Calculated properties

orthorhombic Ag2ZnF4 (silver zinc fluoride) (space group Aem2, #39) | PET-MAD-S 1.6 (machine-learned potential) | lowest optical phonon at the zone centre (negative if imaginary) -51.39 cm⁻¹
tetragonal Sr6CSCl6 (space group P4/mmm, #123) | r2SCAN | density 3.165 g/cm³ | mean distance to the nearest neighbour 2.848 Å | lattice constant a 5.880 Å | lattice constant c 11.87 Å | mean distance from the S site to its 6 nearest neighbours 3.070 Å
ZnGaAlSe4 (space group I-4) | MACE-MPA-0 (machine-learned potential) | lowest optical phonon at the zone centre (negative if imaginary) 75.47 cm⁻¹
cubic Be-Ti-Ir-Al compound BeTiIrAl (space group F-43m, #216) | B1WC | volume 13.0 Å³ per atom
monoclinic AgCuPO3 (space group Pc, #7) | HSE06 | mean electron mass 1.56 electron masses
CsCl-type InPd | MACE-MPA-0 (machine-learned potential) | bulk modulus 105 GPa
tetragonal Mn3AuN (manganese gold nitride) (space group P-4m2, #115) | LDA (remark: doubtful: it includes the strain energy of another functional's geometry) | energy of formation -0.08 eV per atom
monoclinic Cr-Pd-Cu compound CrPd2Cu6 (space group C2/m, #12) | vdW-DF-C09 | calculated band gap 0.00 eV
tetragonal K3OsS4 (potassium osmium sulfide) (space group I4/mmm, #139) | r2SCAN | calculated band gap 0.00 eV
orthorhombic Mn-Pt compound MnPt2 (space group Pnma, #62) | PBEsol | net moment 0.00 μB per atom
HfAgSi2 (space group P4/nmm), on the lattice of HfCuSi2 | r2SCAN | mean distance to the nearest neighbour 2.618 Å | mean distance from the Ag site to its 8 nearest neighbours 2.611 Å
trigonal Ta4V2C3N3 (space group P3m1, #156) | HSE06 | calculated band gap 0.00 eV
monoclinic MgCdSn4O6 (magnesium cadmium tin oxide) (space group Pm, #6), +2% biaxial strain in the (001) plane, other dimensions held | MACE-MPA-0+D3(BJ) (machine-learned potential) | energy relative to the unstrained cell 3.789 meV/atom | mean in-plane stress, positive in tension 1.659 GPa
trigonal Ba2SrS3 (barium strontium sulfide) (space group P-3m1, #164) | PBEsol (remark: without LO-TO splitting) | top optical phonon 245 cm⁻¹
Ba4TiRu3O12 (space group R-3m), at 2.5 GPa | r2SCAN (remark: doubtful: the average over energy may be far from the value at the Fermi level itself, and can even change the other way) | density of states within about 0.4 eV of the Fermi level 0.296 states/eV per atom | spin polarisation near the Fermi level -52.54 %
orthorhombic Ag-Cu-Ru compound Ag3CuRu2 (space group Amm2, #38) | SevenNet-l3i5 (machine-learned potential) | lowest optical phonon at the zone centre (negative if imaginary) 35.70 cm⁻¹